monoclinic Ga3In2As3Sb2 (Cm, monoclinic), (010) facet, slab thickness = 8.5 Å
functional: r²SCAN+D3(BJ)-ATM
conduction band minimum below the vacuum level: 3.8 eV

rhombohedral AlGaP2 (R-3m, rhombohedral), (11-20) facet, slab thickness = 9.6 Å
functional: r²SCAN
conduction band minimum below the vacuum level: 4.2 eV

TiInAgS3, (010) film, ≈8-Å-thick layer with the outermost In substituted by Li, indices in the ordered crystal's lattice basis
functional: HISS
remark: doubtful: this k-mesh is coarse for a metal
conduction band minimum below the vacuum level: 4.0 eV

Cs2UO4 (I4/mmm), (100) surface, 10.9 Å film
functional: PBEsol+U
conduction band minimum below the vacuum level: 1.7 eV